1. Cr2AgSe4 (space group #166): r2SCAN ΔHf -0.61 eV/atom
2. Zr3SnN (space group Cmcm): r2SCAN ΔHf -1.14 eV/atom
3. Hf3Y2N6 (space group #12): r2SCAN ΔHf -1.89 eV/atom
4. BeLi4O3 (space group #2): r2SCAN ΔHf -2.23 eV/atom
5. Ga2AgTi7 (space group #123): PBEsol ΔHf -0.29 eV/atom
6. Ir2Os (space group #123): r2SCAN+rVV10 ΔHf 0.04 eV/atom
7. BiLaNaSb3O11 (space group #195): r2SCAN ΔHf -1.95 eV/atom
8. CsBa3HfTa2O12B (space group #100): r2SCAN ΔHf -3.15 eV/atom
9. In2Pd6BH (space group #225): r2SCAN ΔHf -0.46 eV/atom
10. WMg3N4 (space group #121): r2SCAN+rVV10 ΔHf -1.06 eV/atom
11. NiScY2 (space group #62): r2SCAN ΔHf -0.20 eV/atom
12. Ga3CuNd2 (space group #44): r2SCAN ΔHf -0.65 eV/atom
13. MoLa3N5 (space group #140): r2SCAN ΔHf -1.39 eV/atom
14. HfAs2O7 (space group C2/c): r2SCAN ΔHf -2.06 eV/atom
15. AlMg15Si15BAs24P8 (space group #1): r2SCANh ΔHf -0.42 eV/atom
16. NiCrO4 (nickel chromate) (space group #148): r2SCAN+U+rVV10 ΔHf -1.45 eV/atom